DFT results

monoclinic zirconium dioxide, nitrogen–aluminum defect pair (N_O–Al_Zr), charge -1, spin 1/2, on the O site with 3 Zr at a mean 2.09 Å, about C1 symmetry, nucleus: O with 4 Zr at 2.13 to 2.31 Å, 3.07 Å from the atom with the most spin by r2SCAN on HSE06 geometries (remark: this charge is never the stable one; in a test radical the isotropic part was over 25% off the all-electron value) → isotropic ¹⁷O hyperfine coupling a -5.10 MHz, axial ¹⁷O hyperfine coupling b (A∥ = a + 2b) -2.20 MHz